DFT results

Formula	Symmetry	System	Theory	Remark	Result
orthorhombic PbBaO3	-	electrons in the conduction band	r2SCAN+SOC	The undoped crystal's own electrons and holes change the coefficient by 10 μV/K or more up to 10¹⁸ per cm³ at 300 K, up to 10¹⁹ at 600 K and up to 10²⁰ at 900 K, and the second set's often at heavier doping and lower temperature too. Those values hang on the gap, and on giving electrons and holes the same relaxation time. r2SCAN usually makes a gap too narrow. HSE06 gives these bands a gap of 0.49 eV	Seebeck coefficient at 600 K (doping 1e+18 per cm³) -67 μV/K; Seebeck coefficient at 600 K (doping 1e+19 per cm³) -177 μV/K; Seebeck coefficient at 600 K (doping 1e+20 per cm³) -126 μV/K
ZnCo2Se4	Fd-3m	electrons	r2SCAN+SOC	The undoped crystal's own electrons and holes change the coefficient by 10 μV/K or more up to 10¹⁸ per cm³ at 300 K, up to 10¹⁹ at 600 K and up to 10²⁰ at 900 K, and the second set's often at heavier doping and lower temperature too. Those values hang on the gap, and on giving electrons and holes the same relaxation time. r2SCAN usually makes a gap too narrow. HSE06 gives these bands a gap of 0.91 eV	Seebeck coefficient at 600 K (doping 1e+18 per cm³) -175 μV/K; Seebeck coefficient at 600 K (doping 1e+19 per cm³) -292 μV/K; Seebeck coefficient at 600 K (doping 1e+20 per cm³) -321 μV/K; Seebeck coefficient at 600 K (doping 1e+21 per cm³) -153 μV/K
monoclinic SnY2Se4	C2/m	electrons in the conduction band	HSE06+SOC	-	Seebeck coefficient at 600 K (doping 1e+18 per cm³) -626 μV/K; Seebeck coefficient at 600 K (doping 1e+19 per cm³) -428 μV/K; Seebeck coefficient at 600 K (doping 1e+20 per cm³) -234 μV/K; Seebeck coefficient at 600 K (doping 1e+21 per cm³) -71 μV/K
TlAlF4	I4/mcm	electrons	HSE06+SOC	-	Seebeck coefficient at 600 K (doping 1e+18 per cm³) -641 μV/K; Seebeck coefficient at 600 K (doping 1e+19 per cm³) -443 μV/K; Seebeck coefficient at 600 K (doping 1e+20 per cm³) -251 μV/K; Seebeck coefficient at 600 K (doping 1e+21 per cm³) -94 μV/K
Li4(BH4)(NH2)3	I213	electrons	r2SCAN+SOC	-	Seebeck coefficient at 600 K (doping 1e+18 per cm³) -523 μV/K; Seebeck coefficient at 600 K (doping 1e+19 per cm³) -327 μV/K; Seebeck coefficient at 600 K (doping 1e+20 per cm³) -147 μV/K; Seebeck coefficient at 600 K (doping 1e+21 per cm³) -27 μV/K
rhombohedral W2Sr3O9	R-3c	hole-type charge carriers	r2SCAN+SOC	-	Seebeck coefficient at 600 K (doping 1e+18 per cm³) 711 μV/K; Seebeck coefficient at 600 K (doping 1e+19 per cm³) 513 μV/K; Seebeck coefficient at 600 K (doping 1e+20 per cm³) 315 μV/K; Seebeck coefficient at 600 K (doping 1e+21 per cm³) 124 μV/K
monoclinic BeBaSiO4	Cm	hole-type charge carriers	HSE06+SOC	-	Seebeck coefficient at 600 K (doping 1e+18 per cm³) 761 μV/K; Seebeck coefficient at 600 K (doping 1e+19 per cm³) 563 μV/K; Seebeck coefficient at 600 K (doping 1e+20 per cm³) 366 μV/K; Seebeck coefficient at 600 K (doping 1e+21 per cm³) 175 μV/K
hexagonal Al3BC	P63/mmc	hole-type charge carriers	r2SCAN+SOC	The undoped crystal's own electrons and holes change the coefficient by 10 μV/K or more up to 10¹⁸ per cm³ at 600 K and up to 10¹⁹ at 900 K, and the second set's often at heavier doping and lower temperature too. Those values hang on the gap, and on giving electrons and holes the same relaxation time. r2SCAN usually makes a gap too narrow. HSE06 gives these bands a gap of 0.99 eV	Seebeck coefficient at 600 K (doping 1e+18 per cm³) 606 μV/K; Seebeck coefficient at 600 K (doping 1e+19 per cm³) 428 μV/K; Seebeck coefficient at 600 K (doping 1e+20 per cm³) 236 μV/K; Seebeck coefficient at 600 K (doping 1e+21 per cm³) 74 μV/K